With r²SCAN, we obtain for tetragonal CaZnSi₃ (space group I4mm) an atomic volume of 18.3 Å3/atom.

Calculations on IrPdCuGa (space group F-43m) (at 2.5 GPa) with GGA-PBEsol (remark: without LO-TO splitting) yield a highest-frequency Γ mode without LO–TO splitting of 222 cm⁻¹.

Calculations on monoclinic Ba₂CaPbS₄ (space group P2/m) with r²SCAN+rVV10 (remark: doubtful) yield an effective mass of electrons of 0.49 mₑ.

Calculations on CuPt-ordered Ga₀.₅Al₀.₅As with GW (G₀W₀@PBE) yield a computed Eg (direct) of 1.225 eV.

Calculations on rhombohedral Lu₂YBiO₆ (space group R3) (on the lattice of Lu2BiSbO6) with GGA-PBEsol (remark: without LO-TO splitting) yield a highest-frequency Γ mode without LO–TO splitting of 553 cm⁻¹.

Calculations on Na2CdSiS3Te (space group Cm) with GGA-PBEsol yield an ε(0) of 9.1.

Calculations on orthorhombic ordered Mg₀.₈Zn₀.₂O (space group Immm) (-3% biaxial strain in the (010) plane) with r²SCAN yield a strain energy per atom of 20.50 meV per atom and a half-trace of the in-plane stress tensor (compression negative) of -12.36 GPa.

Calculations on tetragonal CuInSiS₄ (space group I-4) with r²SCAN yield a frequency of the lowest Γ-point optical mode (negative values denote imaginary frequencies) of 84.49 cm⁻¹, a relative permittivity εr (electronic contribution, averaged over directions) of 6.220, a mean phonon thermal conductivity κph at a temperature of 300 K of 7.547 W/(m·K), a phonon thermal conductivity κph in the plane normal to c at 300 K of 6.782 W/(m·K), a c-axis lattice thermal conductivity at 300 K of 9.076 W/(m·K) and a Tr(κL)/3 at 300 K with zero isotopic mass variance of 7.596 W/(m·K).

With HSE, we obtain for cubic MgHfAu₂ (space group Fm-3m) an atomic volume of 18.5 Å3/atom.

With r²SCAN+rVV10, we obtain for K2TiBr4Cl2 (space group I4/mmm) (remark: doubtful) an effective mass of electrons of 1.84 mₑ.

Calculations on Cr3C (space group Immm) with RPA@r²SCAN yield a formation enthalpy of 0.05 eV/atom.

With r²SCAN, we obtain for rhombohedral P₄Te₃ (space group R-3m) (remark: doubtful: it relaxed to a cell whose proportions differ from the given one's by over 8%) a bulk modulus B0 of 26 GPa.